Calculated properties

Compound & Theory & Remark & Bond dissociation energy D_0 [eV] \\
\hline
gas-phase dissociation Zr(NH2)(NMe2)2 → Zr(NH2)(NMe2) + NMe2 & B2GP-PLYP-D3(BJ)//ωB97X-D3(BJ) & not checked against measurements; a ground state's spin is unsure & 4.12 \\